Calculated properties

## borophosphosilicate glass with three B and two P to 14 Si (modelled as Si28B6P4O75), reaction P-O + CH3OH → P-OCH3 + H-O of one molecule with one P-O bond, at one 1.57 Å bond picked as typical, with the attacked P bonded to 4 O, and the leaving O to 1 P and 1 Si at an angle of 163° to the bond
r²SCAN+rVV10 results
remark: the glass is a bond-switching model; other bonds change too; the highest of 2 saddles; the H passes by way of another atom; rough, as the saddle's unstable mode wasn't resolved; a higher saddle may lie on the way
ΔE_ZPE at the TS (vs. free gas + empty glass): 0.07 eV